Crystal	Space group	System	Method	Remark	Result
amorphous In-Ga-Zn oxide (In:Ga:Zn = 5:1:6)	-	O atom (neighbours Zn at 2.00 Å (which has 5 O), In at 2.16 Å (6 O), In at 2.20 Å (6 O), In at 2.21 Å (6 O); 3.61 Å from the defect) at an O vacancy holding one H (charge -1; as H on metal; the missing O was bonded to 4 In; nearest metals In at 1.7 Å, In at 2.2 Å, In at 2.3 Å, In at 2.6 Å and In at 3.7 Å)	HSE06 ΔSCF on r2SCAN geometries	not checked against measurements; a learned potential made the glass; it may ionize in a larger cell; metals trap two of the electrons, and in HSE06 such forms are almost never as stable as charge +1; without the cell's charged background, about 0.2 eV higher per unit of positive charge	core-level O 1s binding-energy shift (relative to its element's mean in the defect-free film) -0.56 eV
rutile (titania)	-	F substituting for O, charge +1, atom: O with 3 Ti at 1.82 to 2.02 Å, 3.9 Å from the defect	r2SCAN ΔSCF	such values missed their lab check	core-level O 1s binding-energy shift (relative to the perfect crystal) 0.31 eV; initial-state part of the O 1s shift (relative to the perfect crystal) 0.23 eV; final-state (screening) part of the O 1s shift (relative to the perfect crystal) 0.08 eV
monoclinic zirconium dioxide	-	Ta substituting for Zr, charge +1, atom: O with 1 Ta at 1.94 Å and 2 Zr at 2.15 to 2.23 Å, 1.9 Å from the defect	r2SCAN ΔSCF	such values missed their lab check	core-level O 1s binding-energy shift (relative to the same site in the perfect crystal) 0.63 eV; core-level O 1s binding-energy shift (relative to the mean over O's sites in the perfect crystal) 0.41 eV; initial-state part of the O 1s shift (relative to the same site in the perfect crystal) 0.69 eV; final-state (screening) part of the O 1s shift (relative to the same site in the perfect crystal) -0.06 eV
clean Si-Co-Si trilayer-terminated CoSi$_2$(111)	-	O atom (in C5MoO5; bonded to C; one of 5 alike) of reacted Mo(CO)6 (split into C5MoO5 (on Co and Si) and CO (on Co)), coverage = 0.91/nm2	RPBE ΔSCF on r2SCAN+rVV10 geometries	not checked against measurements; other products may be lower; a charge-transfer final state, so the main line may lie higher	core-level O 1s binding-energy shift (relative to O bonded to C in gaseous hexacarbonylmolybdenum, after adding the adsorbate-free surface's work function) -2.05 eV
amorphous SiO2 on β-Ga2O3(010)	-	O atom (bonded to 3 Ga at 1.84 to 1.93 Å; 5.5 Å into the β-Ga2O3 from the interface) in a stack	r2SCAN ΔSCF on HSE06 geometries	atoms' shifts narrowly missed their lab check; one small model of the interface	core-level O 1s binding-energy shift (relative to the mean line inside the β-Ga2O3) -0.23 eV
InGaZnO$_4$ (amorphous)	-	O atom (neighbours Ga at 1.90 Å (which has 4 O), Zn at 1.92 Å (4 O), Zn at 1.96 Å (4 O), In at 2.62 Å (5 O); 2.5 Å from the defect) at interstitial H (charge -1; as H on metal; nearest metals Zn at 1.7 Å, Ga at 1.7 Å, Zn at 2.7 Å, Ga at 3.2 Å and Ga at 3.2 Å)	r2SCAN ΔSCF	not checked against measurements; a learned potential made the glass; usually not the lowest form at this charge; without the cell's charged background, about 0.2 eV higher per unit of positive charge	core-level O 1s binding-energy shift (relative to its element's mean in the defect-free film) -0.26 eV
clean Si(100)-p(2×2) surface with asymmetric dimers	-	O atom (in C3H9OSi; bonded to Si, and to Si of the surface) of reacted SiMe3(OMe) (split into C3H9OSi (on Si) and CH3 (on Si)), coverage = 0.85/nm2	r2SCAN ΔSCF on r2SCAN+rVV10 geometries	not checked against measurements; other products may be lower	core-level O 1s binding-energy shift (relative to O bonded to C and Si in gaseous SiMe3(OMe)) -1.20 eV; initial-state part of the O 1s shift (relative to O bonded to C and Si in gaseous SiMe3(OMe)) 1.02 eV; final-state (screening) part of the O 1s shift (relative to O bonded to C and Si in gaseous SiMe3(OMe)) -2.22 eV
a-In–Ga–Zn–O with cation ratio In:Ga:Zn = 2:1:2	-	O atom (of a hydroxyl; neighbours Zn at 1.94 Å (which has 4 O), Ga at 2.14 Å (5 O), In at 2.25 Å (4 O); H at 1.001 Å; 1.0 Å from the defect) at interstitial H (charge -1; as a hydroxyl; nearest metals Zn at 2.4 Å, Ga at 2.5 Å, Ga at 2.6 Å, In at 2.8 Å and Ga at 2.8 Å)	LAK ΔSCF on r2SCAN geometries	a learned potential made the glass; the structure isn't a minimum in HSE06; it may ionize in a larger cell; metals trap two of the electrons, and in HSE06 such forms are almost never as stable as charge +1; includes a lasting rearrangement of the glass; without the cell's charged background, about 0.2 eV higher per unit of positive charge	core-level O 1s binding-energy shift (relative to its element's mean in the defect-free film) 0.86 eV
In$_2$O$_3$ (amorphous)	-	O atom (of a hydroxyl; neighbours In at 2.17 Å (which has 5 O), In at 2.19 Å (5 O), In at 2.61 Å (6 O); H at 0.971 Å; 0.97 Å from the defect) at an O vacancy holding two H (charge +2; as one H on metal and a hydroxyl; the missing O was bonded to 4 In; nearest metals In at 1.9 Å, In at 2.2 Å, In at 2.3 Å, In at 2.5 Å and In at 3.7 Å)	HSE06 ΔSCF on r2SCAN geometries	a learned potential made the glass; without the cell's charged background, about 0.2 eV higher per unit of positive charge	core-level O 1s binding-energy shift (relative to its element's mean in the defect-free film) 2.36 eV
α-quartz silicon dioxide	-	K–Mg defect pair (K$_{\mathrm{i}}$–Mg$_{\mathrm{Si}}$), charge -1, atom: O with 1 Si at 1.55 Å, 1 Mg at 1.87 Å and 1 K at 2.82 Å, 1.9 Å from the defect	PBEsol ΔSCF on r2SCAN geometries	such values missed their lab check	core-level O 1s binding-energy shift (relative to the perfect crystal) -3.16 eV
boron nitride	F-43m	O substituting for N, charge -1, atom: O with 3 B at 1.53 to 1.54 Å, part of the defect	HSE06 ΔSCF on r2SCAN geometries	such values missed their lab check	core-level O 1s binding-energy shift (relative to O on N's site at charge +1) -2.13 eV
amorphous SiO$_2$ layer between (0001)-oriented ruthenium electrodes with an additional 1.1 oxygen atoms per square nanometre	-	O atom (bonded to 1 Si at 1.58 Å and 1 Ru at 2.00 Å with an angle of 119°; 2.0 Å into the amorphous SiO2 from the electrode's outer plane) in a stack	PBEsol ΔSCF on r2SCAN geometries	atoms' shifts narrowly missed their lab check; one small model of the interface; the shift's zero is unsure by a few tenths of an eV	core-level O 1s binding-energy shift (relative to the mean line 3 to 5.5 Å from the metal in the amorphous SiO2) -1.98 eV; initial-state part of the O 1s shift (relative to the mean line 3 to 5.5 Å from the metal in the amorphous SiO2) -0.33 eV; final-state (screening) part of the O 1s shift (relative to the mean line 3 to 5.5 Å from the metal in the amorphous SiO2) -1.65 eV
a-In–Ga–Zn–O with cation ratio In:Ga:Zn = 1:1:4	-	O atom (neighbours Zn at 1.91 Å (which has 3 O), Zn at 1.96 Å (4 O), Zn at 1.98 Å (4 O), Zn at 2.02 Å (4 O); 2.9 Å from the defect) at an O vacancy (charge +2; the missing O was bonded to 1 In, 1 Ga and 1 Zn; nearest metals In at 2.2 Å, Zn at 2.3 Å, Ga at 2.8 Å, Zn at 3.1 Å and Zn at 3.4 Å)	LAK ΔSCF on r2SCAN geometries	not checked against measurements; a learned potential made the glass; without the cell's charged background, about 0.2 eV higher per unit of positive charge	core-level O 1s binding-energy shift (relative to its element's mean in the defect-free film) 0.88 eV
amorphous In-Ga oxide (In:Ga = 1:2)	-	O atom (neighbours Ga at 1.90 Å (which has 5 O), In at 2.04 Å (6 O), In at 2.07 Å (5 O); 3.62 Å from the defect) at an O vacancy (charge 0; the missing O was bonded to 1 In and 2 Ga; nearest metals Ga at 1.4 Å, Ga at 2.0 Å, In at 2.1 Å, Ga at 3.4 Å and Ga at 3.4 Å)	r2SCAN ΔSCF	not checked against measurements; a learned potential made the glass	core-level O 1s binding-energy shift (relative to its element's mean in the defect-free film) -0.48 eV
SiO$_2$ on (001) silicon (model 2)	-	O atom (bonded to 2 Si at 1.62 to 1.64 Å with an angle of 142°; 3.5 Å from the defect's centre; 1.4 Å into the amorphous SiO2 from the interface) at a Si dangling bond (backed by three Si, a model of the Pb1 centre) (charge +1; 1.4 Å into the Si from the interface) in a stack	HSE06 ΔSCF	atoms' shifts narrowly missed their lab check; one small model of the interface	core-level O 1s binding-energy shift (relative to the same atom without the defect) 0.50 eV
a-In–Ga–Zn–O with cation ratio In:Ga:Zn = 3:1:2	-	O atom (neighbours Ga at 1.88 Å (which has 5 O), Zn at 2.08 Å (5 O), In at 2.09 Å (5 O), Zn at 2.19 Å (5 O); 3.2 Å from the defect) at an O vacancy holding one H (charge +1; as H on metal; the missing O was bonded to 3 In; nearest metals In at 2.1 Å, In at 2.2 Å, In at 2.6 Å, Zn at 3.3 Å and Zn at 3.5 Å)	HSE06 ΔSCF on r2SCAN geometries	not checked against measurements; a learned potential made the glass; without the cell's charged background, about 0.2 eV higher per unit of positive charge	core-level O 1s binding-energy shift (relative to its element's mean in the defect-free film) 0.16 eV
NH$_2$/NH-terminated a-Si$_3$N$_4$ (4.3 NH$_2$ nm⁻², 4.3 NH nm⁻²)	-	O atom (in CO2; bonded to C, and to Si of the surface) of reacted CO2 (turned into CH2NO2 (with NH2 from the slab, on Si)), coverage = 0.86/nm2	r2SCAN ΔSCF on r2SCAN+rVV10 geometries	not checked against measurements; one small patch, and a learned potential made the glass; the surface is metastable, as it has a lower form; other products may be lower	core-level O 1s binding-energy shift (relative to O bonded to C in gaseous CO2) -4.40 eV; initial-state part of the O 1s shift (relative to O bonded to C in gaseous CO2) -2.04 eV; final-state (screening) part of the O 1s shift (relative to O bonded to C in gaseous CO2) -2.36 eV
α-aluminum oxide	-	S substituting for O, charge 0, atom: O with 4 Al at 1.80 to 2.04 Å, 3.8 Å from the defect	HSE06 ΔSCF on r2SCAN geometries	such values missed their lab check	core-level O 1s binding-energy shift (relative to the perfect crystal) 0.34 eV
La$_2$O$_3$(0001) (hexagonal, hydroxylated, 10.0 OH/nm²)	-	surface O atom (bonded to H and 2 La; accepting an H bond from O; level with the surface's top heavy atom)	r2SCAN ΔSCF on r2SCAN+rVV10 geometries	its lab check passed, but had no case like this; one of several forms of this termination; the surface is metastable, as it has a lower form; the substrate's O line converged slowly; a little less sure, as it converged slowly	core-level O 1s binding-energy shift (relative to the substrate's own line) 2.09 eV; final-state (screening) part of the O 1s shift (relative to the substrate's own line) 1.37 eV
Ga$_2$O$_3$ (amorphous)	-	hydroxyl's O at interstitial H (charge +1)	HSE06 ΔSCF on r2SCAN geometries	a learned potential made the glass; without the cell's charged background, about 0.2 eV higher per unit of positive charge; some sites include a lasting rearrangement of the glass	core-level O 1s binding-energy shift (relative to its element's mean in the defect-free film, mean over 16 sites) 1.38 eV; core-level O 1s binding-energy shift (relative to its element's mean in the defect-free film, lowest of 16 sites) 0.75 eV; core-level O 1s binding-energy shift (relative to its element's mean in the defect-free film, highest of 16 sites) 1.94 eV
amorphous In-Ga-Zn oxide (In:Ga:Zn = 2:1:1)	-	O atom (of a hydroxyl; neighbours Zn at 1.98 Å (which has 5 O), In at 2.06 Å (5 O); H at 0.985 Å; 0.98 Å from the defect) at interstitial H (charge +1; as a hydroxyl; nearest metals Zn at 2.5 Å, In at 2.5 Å, In at 2.6 Å, Ga at 2.7 Å and In at 3.1 Å)	LAK ΔSCF on r2SCAN geometries	a learned potential made the glass; without the cell's charged background, about 0.2 eV higher per unit of positive charge	core-level O 1s binding-energy shift (relative to its element's mean in the defect-free film) 1.10 eV
La-doped HfO$_2$/SiO$_2$ bilayer on the Si(001) substrate	-	O atom (bonded to 1 Si at 1.62 Å, 1 Hf at 2.09 Å and 1 La at 2.65 Å; 0.2 Å into the amorphous HfO2 from the SiO2/HfO2 interface nearest the channel's upper face) in a stack	r2SCAN ΔSCF on HSE06 geometries	atoms' shifts narrowly missed their lab check; one small model of the interface; includes this model's interface dipole	core-level O 1s binding-energy shift (relative to the mean line inside the amorphous SiO2 on the channel's upper face) -1.20 eV
Al2O3/SiO2 on Si(001)	-	O atom (bonded to 2 Si at 1.60 to 1.67 Å with an angle of 139°; 3.3 Å from the defect's centre; 0.8 Å into the amorphous SiO2 from the Si/SiO2 interface at the channel's lower face) at a Si dangling bond (backed by three Si) (charge -1; 0.3 Å into the Si from the Si/SiO2 interface at the channel's lower face) in a stack	PBEsol ΔSCF on HSE06 geometries	atoms' shifts narrowly missed their lab check; one small model of the interface	core-level O 1s binding-energy shift (relative to the mean line inside the amorphous SiO2 on the channel's upper face without the defect) -1.44 eV; initial-state part of the O 1s shift (relative to the mean line inside the amorphous SiO2 on the channel's upper face without the defect) -0.63 eV; final-state (screening) part of the O 1s shift (relative to the mean line inside the amorphous SiO2 on the channel's upper face without the defect) -0.81 eV
clean Rh(111) surface	-	O atom (bonded to H and O, and to Rh of the surface) of intact adsorbed H2O2, coverage = 1.01/nm2	RPBE ΔSCF on r2SCAN+rVV10 geometries	not checked against measurements; at best metastable, as a reacted form is lower	core-level O 1s binding-energy shift (relative to O bonded to H and O in gaseous H2O2, after adding the adsorbate-free surface's work function) -2.89 eV